BaN8Si6 (Imm2) by r2SCAN meta-GGA → phonon free energy at 50 K 104 meV atom⁻¹, phonon free energy at 100 K 103 meV atom⁻¹, phonon free energy at 200 K 98 meV atom⁻¹, phonon free energy at 298 K 88 meV atom⁻¹, phonon free energy at 600 K 29 meV atom⁻¹, phonon free energy at 1000 K -99 meV atom⁻¹
AlNOZn (Pmc21) by r2SCAN meta-GGA → u_rms(Zn) along a at 298 K 0.083 Å, RMS atomic displacement (Zn, b axis, 298 K) 0.072 Å, u_rms,∥c(Zn, 298 K) 0.073 Å, u_rms(Al) along a at 298 K 0.061 Å, RMS atomic displacement (Al, b axis, 298 K) 0.062 Å, u_rms,∥c(Al, 298 K) 0.062 Å
Cu2S2Se2SiZn (C2) by r2SCAN meta-GGA → phonon frequency ω of the mode with the highest Raman intensity 310 1/cm, percentage of the total Raman spectral area in the strongest line 26, scattering efficiency of the most intense Raman band 1900 ×10⁻⁹ per cm per sr, Raman scattering efficiency integrated over the whole spectrum 7500 ×10⁻⁹ per cm per sr, average high-frequency dielectric constant ε_∞ 7.48
Bi2ZnO4 (C2/m) by r2SCAN+rVV10 → mean on-site interatomic force constant (IFC) for Bi 224 N/m, mean on-site interatomic force constant (IFC) for Zn 134 N/m, mean on-site interatomic force constant (IFC) for O 143 N/m